DFT results

- α-quartz silicon(IV) oxide [P3221], Hf_Si-Na_i, charge +1, atom: Na with 6 O at 2.23 to 2.48 Å and 2 Si at 2.81 to 2.87 Å, part of the defect: HSE06 ΔSCF on r2SCAN geometries (remark: such values missed their lab check, which had only other elements) Na 1s binding energy minus that of interstitial sodium in charge state +1 0.01 eV